r2SCAN gives tetragonal Ra<sub>7</sub>BaPt (I4mm, no. 107) an α²F-weighted log-average phonon energy from r2SCAN of 4.0 meV and a λ⟨ω²⟩ (r2SCAN) of 3 meV².
r2SCAN predicts that tetragonal PtPb<sub>4</sub> (P4/nbm, no. 125) has an α²F-weighted log-average phonon energy from r2SCAN of 6.0 meV, a λ<sub>L</sub> (clean limit, r2SCAN) of 57 nm, a ξ<sub>0</sub> (clean limit, r2SCAN) of 131 nm, a spread of SC gap Δ(k) over the FS, r2SCAN of 33 % and a λ⟨ω²⟩ of 47 meV².
r2SCAN predicts that tetragonal Pt<sub>2</sub>Si (I4/mmm, no. 139) has an α²F-weighted log-average phonon energy from r2SCAN of 11.9 meV and a λ⟨ω²⟩ of 114 meV².
r2SCAN predicts that LaRh3B2 (P6/mmm) has an α²F-weighted log-average phonon energy from r2SCAN of 14.5 meV, a λ<sub>L</sub> (clean limit, r2SCAN) of 52 nm, a ξ<sub>0</sub> (clean limit, r2SCAN) of 58 nm, a spread of SC gap Δ(k) over the FS, r2SCAN of 74 % and a λ⟨ω²⟩ (r2SCAN) of 543 meV².
r2SCAN gives KNb4O5F (P4/mmm) an α²F-weighted log-average phonon energy from r2SCAN of 29.9 meV and a λ⟨ω²⟩ of 300 meV².
r2SCAN gives trigonal ThAl<sub>2</sub>Ge<sub>2</sub> (P-3m1, no. 164) an α²F-weighted log-average phonon energy from r2SCAN of 11.0 meV, a λ<sub>L</sub> (clean limit, r2SCAN) of 55 nm, a ξ<sub>0</sub> (clean limit, r2SCAN) of 514 nm, a spread of SC gap Δ(k) over the FS, r2SCAN of 37 % and a λ⟨ω²⟩ (r2SCAN) of 161 meV².
r2SCAN predicts that Ti4Tc (I4/m) has an α²F-weighted log-average phonon energy from r2SCAN of 19.7 meV, a λ<sub>L</sub> (clean limit, r2SCAN) of 69 nm, a ξ<sub>0</sub> (clean limit, r2SCAN) of 22 nm, a spread of SC gap Δ(k) over the FS, r2SCAN of 36 %, a λ⟨ω²⟩ (r2SCAN) of 393 meV² and a thermodynamic critical field μ₀H_c(T = 0 K) of 166 mT.
r2SCAN predicts that Pd3Pb (I4/mmm) has an α²F-weighted log-average phonon energy from r2SCAN of 9.6 meV and a λ⟨ω²⟩ of 27 meV².
r2SCAN predicts that Pd2CuH2 (I4/mmm) has an α²F-weighted log-average phonon energy from r2SCAN of 38.6 meV, a λ<sub>L</sub> (clean limit, r2SCAN) of 44 nm, a ξ<sub>0</sub> (clean limit, r2SCAN) of 152 nm, a spread of SC gap Δ(k) over the FS, r2SCAN of 95 % and a λ⟨ω²⟩ (r2SCAN) of 1657 meV².
r2SCAN gives tetragonal CaPt<sub>3</sub>As (P4/nmm, no. 129) an α²F-weighted log-average phonon energy from r2SCAN of 8.5 meV, an intrinsic London penetration depth of 73 nm, a ξ<sub>0</sub> (clean limit, r2SCAN) of 57 nm, a spread of SC gap Δ(k) over the FS, r2SCAN of 65 % and a λ⟨ω²⟩ (r2SCAN) of 104 meV².